ordered Hf₀.₅Ti₁.₅C [P6₃/mmc, no. 194], neutral interstitial C (Cᵢ), supercell size: 48 atoms | DFT-HSE06 (remark: doubtful: the cells may differ in a second way, such as a distortion that only some of them made, so their differences needn't come from the stated change) | mean density of states in a window of roughly ±0.4 eV centred on EF: 0.372 states/eV per atom
O₃SiZn [Amm2, no. 38] | DFT-r2SCAN (remark: doubtful) | orientationally averaged effective hole mass (harmonic average): 1.867 m_0
BaGeS₄Sr [P2₁/m, no. 11] | r²SCAN+SOC | heat of formation: -1.71 eV atom⁻¹
Ba-Ca-Au compound Ba₂CaAu [P4/mmm, no. 123] | DFT-r2SCAN | lattice constant a: 4.040 Å | cell length c: 10.47 Å
Mo₉NiSi₆ (molybdenum nickel silicide) [C2, no. 5], neutral antisite Si on the Mo sublattice (SiMo) (15-fold site), 32-atom simulation cell, with respect to the elemental phases | DFT-HSE06 (remark: doubtful: it includes the strain energy of another functional's geometry) | ΔEf: 1.62 eV
TbPtP [P-6m2] | DFT-r2SCAN | mean density of states in a window of roughly ±0.2 eV centred on EF: 0.794 states/eV per atom | mean magnitude of the group velocity on the Fermi surface: 2.017 10⁵ m/s | spin polarisation in the vicinity of the Fermi level: -55.96 % | maximum spin magnetic moment on a single atom: 6.010 Bohr magnetons
InGa5N5As [Cm], Sn substituting for Ga (site 2 of 5), 1 in 15 | DFT-HSE06 | mean density of states in a window of roughly ±0.4 eV centred on EF: 0.059 states/eV per atom
Pd7In [I4/mmm] | MACE-MPA-0 (machine-learned potential) | C44: 73.83 GPa | isotropic Poisson ratio (VRH): 0.352 | vL (polycrystal): 4.248 km/s | transverse elastic wave velocity in the polycrystal: 2.028 km/s | Debye temperature from elastic constants: 269.4 K
PdSnSe₄ (palladium tin selenide), Cu on the Pd site (CuPd) in a sheet, 1 of 6 replaced | DFT-r2SCAN | total magnetization of the cell: 0.995 Bohr magnetons | maximum spin magnetic moment on a single atom: 0.194 Bohr magnetons
Pt4S3Se5 [Pm], sheet, 1 layer | HSE06+D3 | calculated electronic band gap: 2.09 eV
S₃SeSn₂TaTe₂ [Cm, no. 8] | DFT (LDA) | mean density of states in a window of roughly ±0.4 eV centred on EF: 0.380 states/eV per atom
ordered AlP₀.₅As₀.₅ [C222, no. 21], Te on the As site (TeAs) (site 1 of 2), 1 of 12 replaced | DFT-HSE06 | calculated largest energy gap near the Fermi level: 2.086 eV | calculated energy of the lowest unoccupied state relative to the highest occupied state: 0.000 eV
Y₂Ge (yttrium germanide) [P31m, no. 157], neutral Ge vacancy defect (VGe) (site 2 of 2), supercell size: 27 atoms | r²SCAN+SOC | mean density of states in a window of roughly ±0.4 eV centred on EF: 1.147 states/eV per atom
WTiO4 [Pmc21] | DFT-HSE06 | calculated electronic band gap: 0.00 eV
Ba-Mg-Ag compound BaMgAg [I4/mmm, no. 139] | N12 | mean density of states in a window of roughly ±0.2 eV centred on EF: 0.800 states/eV per atom
ordered Sn₀.₇₅Si₀.₂₅O₂ [Immm, no. 71], neutral Sn vacancy defect (VSn) (site 1 of 2), supercell size: 36 atoms | DFT-PBEsol | calculated largest energy gap near the Fermi level: 1.481 eV | calculated energy of the lowest unoccupied state relative to the highest occupied state: 0.000 eV
NaP (sodium phosphide) [P2₁2₁2₁, no. 19], (001) facet, film thickness 5.0 Å | DFT-r2SCAN | ionization potential (IP): 2.81 eV
Co-Pt-Al compound CoPt₂Al₄ [R-3m, no. 166], neutral interstitial Al (Alᵢ), 28-atom simulation cell, with respect to the elemental phases | DFT-r2SCAN | ΔEf: 1.41 eV
Ni-Cu compound NiCu₅ [Amm2, no. 38], neutral antisite Cu on the Ni sublattice (CuNi), supercell size: 36 atoms | DFT-r2SCAN | mean outward NN displacement Δr around the defect: 0.011 Å | largest displacement of a host atom: 0.013 Å
Pt-Sn compound Pt₃Sn₄ [R-3m, no. 166] | MACE-MPA-0 (machine-learned potential) | shear modulus (VRH average): 27.92 GPa | Young's modulus E in the Hill approximation: 76.74 GPa | C11: 133.0 GPa | C12: 89.90 GPa | C13: 75.42 GPa | C33: 170.2 GPa
Fe₃O₃S₂Sr₂ [Pbam, no. 55], N on the S site (NS), 1 of 8 replaced | DFT (LDA) | mean density of states in a window of roughly ±0.4 eV centred on EF: 0.613 states/eV per atom | spin polarisation in the vicinity of the Fermi level: -51.00 % | total magnetization of the cell: 45.09 Bohr magnetons | maximum spin magnetic moment on a single atom: 3.409 Bohr magnetons
CsSbF4 [C2] | DFT-PBEsol (remark: without LO-TO splitting) | highest-frequency Γ mode without LO–TO splitting: 490 1/cm
Ti₃Pt₂NiGe₃ (titanium platinum nickel germanide) [P3m1, no. 156] | SOGGA | average electron effective mass: 1.84 m_0
CrPSe₄ [P-1, no. 2], neutral Li interstitial (Liᵢ), supercell size: 36 atoms | HISS (remark: doubtful) | calculated largest energy gap near the Fermi level: 0.906 eV
Cu-Au-In-Sn compound Cu₃AuIn₅Sn₃ [Cm, no. 8] | DFT-PBEsol | heat of formation: -0.08 eV atom⁻¹
Nb-Ir-Co compound Nb₂IrCo₃ [P6₃/mmc, no. 194] | r²SCAN+rVV10 (remark: doubtful: a missing or small moment may come from starting with too little spin, or none) | mean density of states in a window of roughly ±0.4 eV centred on EF: 1.233 states/eV per atom
Nb-W-Mo compound NbW₆Mo₅ [Immm, no. 71] | DFT-PBEsol | lowest q = 0 optical phonon frequency ν_opt (minus sign if imaginary): 120.7 1/cm
CdZn₅S₆ (cadmium zinc sulfide) [R3, no. 146], neutral H interstitial (Hᵢ), 24-atom simulation cell, with respect to the elemental phases | BLYP (remark: doubtful: it includes the strain energy of another functional's geometry) | ΔEf: 2.56 eV
Sr₂Ir₂CuSi₃ (strontium iridium copper silicide) [Amm2, no. 38], neutral antisite Cu on the Si sublattice (CuSi) (next to 4 Ir and 1 Si), 32-atom simulation cell, with respect to the elemental phases | MACE-MPA-0 (machine-learned potential) | ΔEf: 2.12 eV
W-Ni-Zn compound WNi₃Zn₂ [P4/mmm, no. 123], (101) facet, film thickness 5.1 Å | DFT-r2SCAN | average nearest-neighbor distance: 2.447 Å | extent of the slab's atomic coordinates along the surface normal: 4.416 Å | shortest interatomic distance: 2.402 Å
C₃NS₃Sc₈ [R-3m, no. 166], In on the Sc site (InSc) (6-fold site), 1 of 16 replaced | r²SCAN+SOC (remark: doubtful: it includes the strain energy of another functional's geometry) | ΔE_sub: 4.01 eV
Ge₄MnSe₅(100) surface [I4, no. 79], film thickness 8.7 Å | DFT-PBEsol | ionization potential (IP): 4.13 eV